First-principles data

formula	system	method	remark	log10 of the equilibrium fractional coverage by the intact molecule at 250 °C, ignoring reactions
amorphous SiO2 with 4.1 OH per nm²	bis(acetylacetonato)dicarbonylruthenium adsorbed on a full inhibitor layer of (dimethylamino)trimethylsilane (bound by SiMe3(NMe2) + H* → SiC3H9* + C2H7N; 2.8 per nm²), 1.45 nm² cell, gas at 10 Pa	transition-state theory on HSE06-D3(BJ)//r2SCAN+rVV10	not checked against measurements; one patch of a glass that a learned potential made; the slab has a lower form; with estimated vibrations	-7.1